Computed values

1. HfI6Ru [P-31m]: DFT-LDA min. optical phonon freq. at Γ (imag. as negative) -50.78 cm-1
2. TiAu2Zn [P4/mmm]: DFT (r2SCAN) min. optical phonon freq. at Γ (imag. as negative) 68.01 cm-1